DFT results

rhombohedral Y₈ZnAs₃Te₄ (space group R3̄m) by r²SCAN+rVV10 → unscreened free-carrier plasma energy ħω_p 2.41 eV, lowest plasmon energy 15.95 eV, solar-weighted absorptance of an optically thick sample 61 %, luminous transmittance T_lum for a 10 nm thin film 57 %, width of the photon-energy range with hyperbolic dispersion 0.00 eV, average interband ε₂ between 800 and 2500 nm 20
cubic LaYPt₄ (space group F4̄3m) by DFT-r2SCAN → unscreened free-carrier plasma energy ħω_p 3.01 eV, lowest plasmon energy 12.11 eV, solar-weighted absorptance of an optically thick sample 40 %, luminous transmittance T_lum for a 10 nm thin film 17 %, average interband ε₂ between 800 and 2500 nm 47
tetragonal Li₄Mg₂HgTl (space group P4̄m2) by DFT-r2SCAN → unscreened free-carrier plasma energy ħω_p 6.20 eV, lowest of the three principal unscreened plasma energies 5.82 eV, lowest plasmon energy 2.09 eV, width of the transparency window above the plasmon 0.00 eV, quasi-static Q_LSPR (−ε1/ε2) at 633 nm 1.7, solar-weighted absorptance of an optically thick sample 28 %
tetragonal Mg₃Au₂ (space group I4/mmm) by DFT-r2SCAN → unscreened free-carrier plasma energy ħω_p 7.78 eV, lowest of the three principal unscreened plasma energies 7.61 eV, lowest plasmon energy 9.06 eV, quasi-static Q_LSPR (−ε1/ε2) at 633 nm 1.4, solar-weighted absorptance of an optically thick sample 17 %, luminous transmittance T_lum for a 10 nm thin film 23 %
Sr3PdPt6B2 (space group R-3m) by DFT-r2SCAN → unscreened free-carrier plasma energy ħω_p 2.97 eV, lowest of the three principal unscreened plasma energies 2.46 eV, lowest plasmon energy 22.12 eV, quasi-static Q_LSPR (−ε1/ε2) at 633 nm 0.41, solar-weighted absorptance of an optically thick sample 41 %, luminous transmittance T_lum for a 10 nm thin film 32 %
orthorhombic La₂Rh₄In₃ (space group Cmce) by DFT-r2SCAN → unscreened free-carrier plasma energy ħω_p 2.25 eV, lowest of the three principal unscreened plasma energies 2.15 eV, lowest plasmon energy 12.54 eV, solar-weighted absorptance of an optically thick sample 43 %, luminous transmittance T_lum for a 10 nm thin film 25 %, width of the photon-energy range with hyperbolic dispersion 0.00 eV
tetragonal RuB (space group I4₁md) by DFT-r2SCAN → unscreened free-carrier plasma energy ħω_p 4.73 eV, lowest of the three principal unscreened plasma energies 3.74 eV, solar-weighted absorptance of an optically thick sample 48 %, luminous transmittance T_lum for a 10 nm thin film 19 %, width of the photon-energy range with hyperbolic dispersion 0.00 eV, average interband ε₂ between 800 and 2500 nm 11
tetragonal ScZr₄In₅ (space group P4/mmm) by DFT-r2SCAN → unscreened free-carrier plasma energy ħω_p 4.45 eV, lowest of the three principal unscreened plasma energies 3.01 eV, lowest plasmon energy 14.16 eV, solar-weighted absorptance of an optically thick sample 48 %, luminous transmittance T_lum for a 10 nm thin film 28 %, width of the photon-energy range with hyperbolic dispersion 0.00 eV